Simulation summary

According to DFT (LDA), InGa3N4 (P-43m) has a mean atomic volume of 12.3 A^3/atom.
According to HISS, Rh<sub>2</sub>MoMg (P4/mmm) (remark: doubtful) has a mean Fermi speed of 6.527 10⁵ m/s.
According to HSE12, Ti2NbSi2 (P4/mbm) has a calculated E<sub>gap</sub> of 0.00 eV.
At the DFT-PBEsol level, ScSbO<sub>4</sub> (P2<sub>1</sub>/c) shows an ε<sub>s</sub> of 16.7.
According to PET-OMat-S (machine-learned potential), IrRbSe<sub>2</sub> (P-3m1) has an incompressibility of 54 GPa.
According to PET-OMAD-S (machine-learned potential), TaNbNi2 (P4/mmm) has a Hill-averaged shear modulus G<sub>H</sub> of 65.47 GPa, an aggregate Young's modulus Y (VRH) of 177.0 GPa, an elastic modulus C<sub>11</sub> of 286.3 GPa, an elastic modulus C<sub>12</sub> of 144.1 GPa, an elastic modulus C<sub>13</sub> of 160.0 GPa and an elastic modulus C<sub>33</sub> of 294.4 GPa.
At the rVV10 level, AuCl (Cmme) shows a calculated E<sub>gap</sub> of 1.20 eV.
According to r2SCAN+rVV10, LaZnSi (Imma) (remark: doubtful: it includes the strain energy of another functional's geometry) has a heat of formation of -0.65 eV per atom.
According to DFT-HSE06, LiScSn2O6 (R3) has a calculated minimum direct energy gap of 4.531 eV.
At the DFT-HSE06 level, Zn<sub>4</sub>HgSSe<sub>4</sub> (R3m) shows a mean atomic volume of 23.7 A^3/atom.
According to DFT-PBEsol, VAu (P4/nmm) (at 16 GPa) has a total magnetic moment per atom of 0.15 μB/atom.
At the rVV10 level, PbZrHf<sub>2</sub>Se<sub>8</sub> (P3m1) shows an incompressibility of 34 GPa.
According to BEEF-vdW, full-Heusler Fe<sub>2</sub>TiGe (Fm-3m) (keeping the TiFe<sub>2</sub>Si lattice) has a total magnetic moment per atom of 0.00 μB/atom.
At the PET-OMat-S (machine-learned potential) level, Nb<sub>2</sub>Ta<sub>2</sub>CN<sub>3</sub> (Pmm2) (remark: without LO-TO splitting) shows a highest-frequency Γ mode without LO–TO splitting of 626 1/cm.
According to PET-OMat-S (machine-learned potential), AgIr2CuAl4 (P4mm) has a Hill-averaged shear modulus G<sub>H</sub> of 43.35 GPa, an aggregate Young's modulus Y (VRH) of 117.5 GPa, an elastic modulus C<sub>11</sub> of 249.4 GPa, an elastic modulus C<sub>12</sub> of 90.26 GPa, an elastic modulus C<sub>13</sub> of 116.6 GPa and an elastic modulus C<sub>33</sub> of 133.2 GPa.
According to evGW0@r2SCAN, ZnCaSSe (Pmm2) has a calculated E<sub>gap</sub> of 3.31 eV.